First-principles data

When ordered In0.8Ga0.2P (I-4, No. 82) is calculated with HSE06, the energy of formation is -0.35 eV per atom.
We ran PET-MAD-S 1.6 (machine-learned potential) on Pb2CdS3 (Cmcm, No. 63) and found that its energy of formation is -0.70 eV per atom.
We ran r²SCAN on ordered ZnS0.25Te0.75 (Pmm2, No. 25) and found that its energy of formation is -0.63 eV per atom.
When BaSiN2 (Cmce, No. 64) is calculated with MS-PBEl, the energy of formation is -1.13 eV per atom.
Experiment gives MgI2 (P-3m1) a formation enthalpy of -86 kcal/mol (298 K). We ran PBEsol+D3(BJ) on MgI2 (magnesium iodide) (R-3m, No. 166) and found that its energy of formation is -1.47 eV per atom.
We ran GGA-PBEsol on ZnSiPBi (I212121, No. 24) and found that its energy of formation is 0.06 eV per atom.
When ZnBeSe2 (I-42d) is calculated with SG4, the energy of formation is -0.68 eV per atom.
We ran rev-vdW-DF2 on TaZr2TiN4 (Pmm2) and found that its energy of formation is -1.71 eV per atom.